crystal; symmetry; method; result
CaPdGa2Ge; Imm2, orthorhombic; r2SCAN; states at the Fermi level 0.29 per eV per atom
BaPt2AlSn; P21/m, monoclinic; r2SCAN; "mean Bader basin volume (Ba) 25.0 Å³; mean Bader basin volume (Pt) 29.5 Å³; mean Bader basin volume (Al) 9.4 Å³; mean Bader basin volume (Sn) 21.2 Å³"